[PBEsol] CdMg3Ba4 (space group P4/mmm, No. 123): volume = 38.2 Å³/atom
[r2SCAN] Os3Mo (space group Pmmn, No. 59), (100) biaxial strain, ε = -0.75%: lattice parameter a = 4.385 Å, b lattice parameter = 5.467 Å, unit-cell edge length c = 4.747 Å, mass per unit volume = 19.45 g cm⁻³, mean NN distance = 2.696 Å, distance from molybdenum to the closest atom in its first coordination shell = 2.700 Å
[PET-OMat-S (machine-learned potential)] MgPb3Se2Te2 (space group R3m): shear modulus (VRH average) = 19.43 GPa, Young's modulus (Voigt–Reuss–Hill average) = 50.18 GPa, C11 = 63.67 GPa, C12 = 28.68 GPa, C13 = 29.62 GPa, C33 = 58.24 GPa
[r2SCAN] Pt9Pd3Sc2Mg2 (space group Cm, No. 8), Cm-type order, 33% pairs of dissimilar atoms: enthalpy of formation = -0.83 eV per atom
[r2SCAN] Mo2Y2O7 (space group Fd-3m, No. 227), +0.8% [001] uniaxial strain: magnetic moment = 0.36 μB per atom
[r2SCAN] defect chalcopyrite Ga2MnSe4, -0.5% [001] uniaxial strain: magnetic moment = 0.71 μB per atom
[PBEsol] UBi2O6 (space group P-3m1): lowest q = 0 optical phonon frequency ν_opt (minus sign if imaginary) = 65.61 1/cm, direction-averaged optical dielectric constant = 7.835, orientationally averaged refractive index in the long-wavelength limit = 2.799, refractive index difference n_e − n_o = -0.024
[PBEsol+DMFT] Ag5Co (space group Cmmm, No. 65) (remark: not the ground state): computed VBM–CBM gap = 0.00 eV
[WC] PbAuAs (space group P213, No. 198): volume = 24.0 Å³/atom
[r2SCAN] Zn3Hg4Te7 (space group R3m, No. 160), R3m-type order, 14% pairs of dissimilar atoms: mass per unit volume = 6.904 g cm⁻³, mean NN distance = 2.736 Å, lattice parameter a = 4.503 Å, unit-cell edge length c = 77.72 Å
[r2SCAN] Ti3Mo2Cu (space group P-3m1): electronic DOS in a window of about ±0.2 eV centered on the Fermi energy = 0.850 states/eV per atom
[LAK] V2P (space group I4/mcm, No. 140): computed VBM–CBM gap = 0.00 eV
[N12] SnZn2As3 (space group Cm, No. 8), atomic ordering with Cm symmetry (remark: doubtful: it includes the strain energy of another functional's geometry): enthalpy of formation = -0.06 eV per atom
[r2SCAN] CoRu4V5 (space group P4/mmm, No. 123), (001) biaxial strain, ε = -1.5%: volume = 13.1 Å³/atom
[r2SCAN] MnRu2In3 (space group P4/mmm): electronic DOS in a window of about ±0.2 eV centered on the Fermi energy = 0.416 states/eV per atom, spin polarisation in the vicinity of the Fermi level = -27.82 %, shear modulus (VRH average) = 67.17 GPa, Young's modulus (Voigt–Reuss–Hill average) = 172.5 GPa, C11 = 190.6 GPa, C12 = 105.7 GPa
[EV93] CBrN (space group Imm2, No. 44): harmonic mean of the directional hole effective masses = 1.764 m0
[optB88-vdW] AgCoW2 (space group Pmm2, No. 25): electronic DOS in a window of about ±0.2 eV centered on the Fermi energy = 0.821 states/eV per atom, Fermi-surface average of v_F = 3.297 10⁵ m/s
[PET-OMat-S (machine-learned potential)] MgZn3Se4 (space group P-4m2): volume = 24.4 Å³/atom
[N12] PbPdF6 (space group R-3m, No. 166): bulk modulus B = 60 GPa
[r2SCAN] Sc3Pd2Cu (space group P-3m1): bulk modulus B = 112 GPa
[PET-OMAD-S (machine-learned potential)] Pd5SnP (space group P4/mmm): bulk modulus B = 170 GPa
[HSE06+BSE] tetragonal zircon BiVO4 (space group I41/amd): E_b^exc of the direct-exciton ground state = 0.485 eV, energy of the first bright exciton = 3.376 eV, n(589 nm) with excitonic effects = 2.446; vs experiment: BiVO4 (phase not stated): refractive index = 2.45 (at 670 nm, mean index)
[r2SCAN] Heusler AlRu2Ti: enthalpy of formation = -0.83 eV per atom
[PBEsol] CrNb3Zr2N6 (space group P3m1, No. 156), spin polarization neglected: electronic DOS in a window of about ±0.4 eV centered on the Fermi energy = 0.493 states/eV per atom
[WC] MnLa2CoO6 (space group R-3, No. 148): electronic DOS in a window of about ±0.2 eV centered on the Fermi energy = 0.520 states/eV per atom, spin polarisation in the vicinity of the Fermi level = -89.11 %, largest atomic spin magnetic moment = 2.834 μB
[PET-OMAD-S (machine-learned potential)] ZrTaV4 (space group I212121): shear modulus (VRH average) = 22.97 GPa, Young's modulus (Voigt–Reuss–Hill average) = 65.55 GPa, highest Gamma-point phonon wavenumber of the calculated cell = 332.9 1/cm, energy relative to the Pmma ordering = -0.479 meV/atom, VRH Poisson's ratio = 0.427, longitudinal sound speed in the polycrystalline material = 4.561 km s⁻¹
[DD-r²SCANH] HgZn2S2Te (space group I-4m2, No. 119), under 3 GPa pressure: computed smallest direct gap = 1.446 eV
[r²SCAN+D3(BJ)] Ga2InTeSe2 (space group P3m1, No. 156): electron effective mass = 0.13 m0
[LDA] AlGaAs2 (space group P-4m2, No. 115), strained +3.6% in shear between [100] and [001]: electron effective mass = 0.07 m0
[PET-OMat-S (machine-learned potential)] ZrNi3Si2 (space group C2/m): shear modulus (VRH average) = 76.92 GPa, Young's modulus (Voigt–Reuss–Hill average) = 200.8 GPa, VRH Poisson's ratio = 0.305, longitudinal sound speed in the polycrystalline material = 6.363 km s⁻¹, polycrystalline transverse sound velocity = 3.370 km s⁻¹, θ_D from elastic constants = 474.3 K
[DD-r²SCANH] SnCl3F3Si (space group C2/m, No. 12): computed smallest direct gap = 6.627 eV
[HSE06] CaBeO2 (space group I-42d, No. 122), (001) biaxial strain, ε = +1%: lattice parameter a = 5.063 Å, unit-cell edge length c = 6.372 Å, mass per unit volume = 3.297 g cm⁻³, mean NN distance = 1.837 Å, distance from beryllium to the closest atom in its first coordination shell = 1.674 Å, d_max from Be to its first coordination shell = 1.674 Å